DFT results

formula; space group; system; method; remark; energy relative to the FM-initialized state [meV per Fe atom]
FeIr2; P-3m1; spins 120° spiral; LDA; doubtful; -44.94
FePdSb; P4/nmm, #129; spins 90° spiral; HSE06; doubtful; 154.4
TaFeTe2; P3m1; spins up-up-down; r2SCAN+D3(BJ); doubtful; -32.80
LiFeO2; I41/amd; spins 90° spiral; LDA; doubtful; 34.50
FeBi₂; I4/mcm, #140; spins up-down-up-down; rev-vdW-DF2; doubtful; 205.2
Na₂FeBr₄; Cmmm, #65; spins up-up-down; PBEsol; doubtful: the run may have ended in a false, metastable or unconverged electronic or spin state; 55.65
D019 Fe₃Ga; P6₃/mmc, #194; spins up-up-down; r2SCAN; doubtful; 344.8
RuFe₂AlC; P4/mmm, #123; spins up-up-down; N12; doubtful; 6.759